Simulation summary

crystal & space group & system & functional & result \\
\hline
anti-Ruddlesden-Popper Ba4Bi2O & - & temperature: 300, bands: hse06, doping: 20 & Boltzmann transport at a constant relaxation time (r²SCAN's bands fitted to HSE06's, with spin-orbit coupling) & constant-relaxation-time thermoelectric power for 10²⁰ electrons/cm³ at 300 K -43 uV/K; conductivity effective mass at an electron concentration of 10²⁰ cm⁻³ and 300 K 0.33 mₑ; n-type Nv*K* at 300 K and a carrier density of 10²⁰ cm⁻³ 0.9; n-type PF_max (300 K, τ = 10 fs) 2.2 μW/(cm K²); maximum n-type power factor along the best axis at 300 K (τ = 10 fs) 2.9 μW/(cm K²); n-type PF_best/PF_worst at 300 K and the optimal doping for the best axis 4.1 \\
rhombohedral Bi2LaPd2Sc & R3m & temperature: 300, bands: hse06, doping: 20 & Boltzmann transport at a constant relaxation time (r²SCAN's bands fitted to HSE06's, with spin-orbit coupling) & constant-relaxation-time thermoelectric power for 10²⁰ electrons/cm³ at 300 K -206 uV/K; conductivity effective mass at an electron concentration of 10²⁰ cm⁻³ and 300 K 0.60 mₑ; n-type Nv*K* at 300 K and a carrier density of 10²⁰ cm⁻³ 6.9; n-type PF_max (300 K, τ = 10 fs) 21.6 μW/(cm K²); maximum n-type power factor along the best axis at 300 K (τ = 10 fs) 22.0 μW/(cm K²); n-type PF_best/PF_worst at 300 K and the optimal doping for the best axis 1.0 \\
La5Ge3N & P63/mcm & temperature: 300, bands: hse06, doping: 20 & Boltzmann transport at a constant relaxation time (r²SCAN's bands fitted to HSE06's, with spin-orbit coupling) & constant-relaxation-time thermoelectric power for 10²⁰ electrons/cm³ at 300 K -99 uV/K; conductivity effective mass at an electron concentration of 10²⁰ cm⁻³ and 300 K 0.40 mₑ; n-type Nv*K* at 300 K and a carrier density of 10²⁰ cm⁻³ 5.9; n-type PF_max (300 K, τ = 10 fs) 11.6 μW/(cm K²); maximum n-type power factor along the best axis at 300 K (τ = 10 fs) 14.4 μW/(cm K²); n-type PF_best/PF_worst at 300 K and the optimal doping for the best axis 1.9 \\
trigonal Hf7Ni3S14 & P-3 & temperature: 300, bands: hse06, doping: 20 & Boltzmann transport at a constant relaxation time (r²SCAN's bands fitted to HSE06's, with spin-orbit coupling) & constant-relaxation-time thermoelectric power for 10²⁰ electrons/cm³ at 300 K -126 uV/K; conductivity effective mass at an electron concentration of 10²⁰ cm⁻³ and 300 K 0.43 mₑ; n-type Nv*K* at 300 K and a carrier density of 10²⁰ cm⁻³ 3.8; n-type PF_max (300 K, τ = 10 fs) 10.7 μW/(cm K²); maximum n-type power factor along the best axis at 300 K (τ = 10 fs) 13.4 μW/(cm K²); n-type PF_best/PF_worst at 300 K and the optimal doping for the best axis 1.4 \\
SrSnBi2 & I-42d & temperature: 300, bands: hse06, doping: 20 & Boltzmann transport at a constant relaxation time (r²SCAN's bands fitted to HSE06's, with spin-orbit coupling) & constant-relaxation-time thermoelectric power for 10²⁰ electrons/cm³ at 300 K -10 uV/K; conductivity effective mass at an electron concentration of 10²⁰ cm⁻³ and 300 K 0.58 mₑ; n-type Nv*K* at 300 K and a carrier density of 10²⁰ cm⁻³ 1.7; Seebeck coefficient at 300 K and a hole concentration of 10²⁰ cm⁻³ in the constant relaxation time approximation 9 uV/K; hole m*_cond at p = 10²⁰ cm⁻³ and 300 K 0.30 mₑ; p-type Fermi surface complexity factor Nv*K* at 10²⁰ cm⁻³ and 300 K 1.3 \\
Mg3PbO & Pm-3m & temperature: 300, bands: hse06, doping: 20 & Boltzmann transport at a constant relaxation time (r²SCAN's bands fitted to HSE06's, with spin-orbit coupling) & constant-relaxation-time thermoelectric power for 10²⁰ electrons/cm³ at 300 K 13 uV/K; conductivity effective mass at an electron concentration of 10²⁰ cm⁻³ and 300 K 0.15 mₑ; n-type Nv*K* at 300 K and a carrier density of 10²⁰ cm⁻³ 5.3; Seebeck coefficient at 300 K and a hole concentration of 10²⁰ cm⁻³ in the constant relaxation time approximation 25 uV/K; hole m*_cond at p = 10²⁰ cm⁻³ and 300 K 0.18 mₑ; p-type Fermi surface complexity factor Nv*K* at 10²⁰ cm⁻³ and 300 K 12.9 \\
trigonal MoS4Ti & P-3m1 & temperature: 300, bands: hse06, doping: 20 & Boltzmann transport at a constant relaxation time (r²SCAN's bands fitted to HSE06's, with spin-orbit coupling) & constant-relaxation-time thermoelectric power for 10²⁰ electrons/cm³ at 300 K -64 uV/K; conductivity effective mass at an electron concentration of 10²⁰ cm⁻³ and 300 K 0.53 mₑ; n-type Nv*K* at 300 K and a carrier density of 10²⁰ cm⁻³ 3.7; Seebeck coefficient at 300 K and a hole concentration of 10²⁰ cm⁻³ in the constant relaxation time approximation 52 uV/K; hole m*_cond at p = 10²⁰ cm⁻³ and 300 K 0.36 mₑ; p-type Fermi surface complexity factor Nv*K* at 10²⁰ cm⁻³ and 300 K 2.0 \\
trigonal HfMoSe3Te & P-3m1 & temperature: 300, bands: hse06, doping: 20 & Boltzmann transport at a constant relaxation time (r²SCAN's bands fitted to HSE06's, with spin-orbit coupling) & constant-relaxation-time thermoelectric power for 10²⁰ electrons/cm³ at 300 K -128 uV/K; conductivity effective mass at an electron concentration of 10²⁰ cm⁻³ and 300 K 0.42 mₑ; n-type Nv*K* at 300 K and a carrier density of 10²⁰ cm⁻³ 4.0; n-type PF_max (300 K, τ = 10 fs) 11.6 μW/(cm K²); maximum n-type power factor along the best axis at 300 K (τ = 10 fs) 17.4 μW/(cm K²); n-type PF_best/PF_worst at 300 K and the optimal doping for the best axis 1000 \\
tetragonal AgCuGeHgTe4 & I-4 & temperature: 300, bands: hse06, doping: 20 & Boltzmann transport at a constant relaxation time (r²SCAN's bands fitted to HSE06's, with spin-orbit coupling) & constant-relaxation-time thermoelectric power for 10²⁰ electrons/cm³ at 300 K -44 uV/K; conductivity effective mass at an electron concentration of 10²⁰ cm⁻³ and 300 K 0.20 mₑ; n-type Nv*K* at 300 K and a carrier density of 10²⁰ cm⁻³ 2.0; n-type PF_max (300 K, τ = 10 fs) 3.6 μW/(cm K²); maximum n-type power factor along the best axis at 300 K (τ = 10 fs) 4.0 μW/(cm K²); n-type PF_best/PF_worst at 300 K and the optimal doping for the best axis 1.4 \\
Sn3Ge & Pmc21 & temperature: 300, bands: hse06, doping: 20 & Boltzmann transport at a constant relaxation time (r²SCAN's bands fitted to HSE06's, with spin-orbit coupling) & constant-relaxation-time thermoelectric power for 10²⁰ electrons/cm³ at 300 K -47 uV/K; conductivity effective mass at an electron concentration of 10²⁰ cm⁻³ and 300 K 0.15 mₑ; n-type Nv*K* at 300 K and a carrier density of 10²⁰ cm⁻³ 3.5; Seebeck coefficient at 300 K and a hole concentration of 10²⁰ cm⁻³ in the constant relaxation time approximation 42 uV/K; hole m*_cond at p = 10²⁰ cm⁻³ and 300 K 0.38 mₑ; p-type Fermi surface complexity factor Nv*K* at 10²⁰ cm⁻³ and 300 K 0.8 \\